Calculated properties

When the band of the umbrella of CH3 bonded to N (one mode per cell) at the reacting site before the step O-Hf(C5H5)(NMe2)(OH)* + H2O → O-Hf(C5H5)(OH)2* + HNMe2 (earlier: HfCp(NMe2)3 binds at O-H and loses NMe2 as HNMe2, then H2O replaces the grafted group's NMe2 with OH, releasing HNMe2) on α-cristobalite SiO2(101) with a single-silanol density of 4.9 nm⁻² (simulation cell of 1.6 nm²) is calculated with PBEsol (remark: not checked against measurements), the infrared band strength per cell for out-of-plane polarisation is 0.0 km/mol.